crystal, symmetry, case, measured, functional, remark, CBM effective mass [m0]
AgAsO3, R3m, -, -, PBEsol+D3, -, 0.30
ordered Hf0.25Ti0.75O2, "C2/m, no. 12", +2.4% shear strain between [001] and [010], -, r²SCAN, doubtful, 1.00
KAu3S2, C2/m, -, -, GGA-PBEsol, -, 0.37
Zn5S2SeTe2, C2221, -, -, LDA, -, 0.11
InGa3O6, R3, on the lattice of Al3InO6, -, mBJ, -, 0.33
InSc2N3, Cmc21, on the lattice of InGa2N3, -, GGA-PBEsol, -, 0.54
BaPSe3, "P21/c, no. 14", +1.6% uniaxial strain along [001], -, GLLB-SC, doubtful, 1.19
wurtzite GaP, "P63mc, no. 186", -, "GaP (F-43m): electron mass 0.25 m_e (n-type, cyclotron mass, B along [100], pulsed-field cyclotron resonance)", r2SCAN+D4, doubtful, 0.19
Pb2ZrSnO6, "P4/mmm, no. 123", -, -, GGA-PBE, -, 0.30
BaMnO3, "R3m, no. 160", "+4.5% biaxial strain in the (0001) plane, other dimensions held", -, r²SCAN, -, 5.10
B-Ta2O5, -, +0.75% biaxial strain in the (010) plane, -, r²SCAN, doubtful, 2.39
La3YO6, "Pm, no. 6", -1.5% biaxial strain in the (001) plane, -, r²SCAN, -, 1.23
ordered Cd0.75Hg0.25S, "P3m1, no. 156", -2% uniaxial strain along [11-20], -, GGA-PBEsol, -, 0.07
ordered Hf0.75Zr0.25O2, "P-4m2, no. 115", at 12 GPa, -, GGA-PBEsol, -, 0.88
LaBiAl2O6, "Fm-3m, no. 225", -, -, r²SCAN, -, 0.26
rutile TiO2, "P42/mnm, no. 136", at 3 GPa, "TiO2 (anatase, I41/amd) at ambient pressure: electron mass 1 m_e (approximate)", GGA-PBEsol, doubtful, 0.81
Pb2GaNbO6, "P4/mmm, no. 123", +0.5% biaxial strain in the (100) plane, -, GGA-PBEsol, doubtful, 0.41
W3MoSe4Te4, "Pmm2, no. 25", -1% uniaxial strain along [001], -, PBE+D3(BJ), -, 0.56
MgZn5Te6, "Pmm2, no. 25", -, -, GGA-PBEsol, -, 0.10
In3Al3P4As2, "Cm, no. 8", -, -, GGA-PBE, -, 0.09
ZrS2, "Pca21, no. 29", -, -, r²SCAN, -, 1.03
ordered Sb2S1.5Se1.5, "Pm, no. 6", "+1% uniaxial strain along [010], other dimensions held", -, r2SCAN+D3(BJ), -, 0.39
ordered Sn0.75Si0.25O2, "Immm, no. 71", -, -, rSCAN, -, 0.24
ordered Ga1.5Al0.5O3, "Cm, no. 8", +1.6% biaxial strain in the (001) plane, -, PBE+D3(BJ), -, 0.27
Hf3ZrS5Se3, Cm, -, -, PBE+D3(BJ), -, 0.50
Y3InAlN5, "Cm, no. 8", -, -, mBJ, -, 0.51
Sc4N3F3, "C2, no. 5", +2% uniaxial strain along [100], -, GGA-PBEsol, -, 1.81
Ge4S2SeTe, "Cm, no. 8", -, -, RPBE, doubtful: it relaxed to a cell whose proportions differ from the given one's by over 8%, 0.25
SnCl4, "P2/c, no. 13", on the lattice of ZrCl4, -, PBE+D3(BJ), -, 0.78
YLuSi2O7, "C2, no. 5", "+1.6% biaxial strain in the (001) plane, other dimensions held", -, GGA-PBE, -, 0.49
ordered Sn0.5Si0.5O2, "P2, no. 3", -, -, r²SCAN, -, 0.49
LiBiO3, "R-3c, no. 167", -, -, GGA-PBEsol, -, 0.52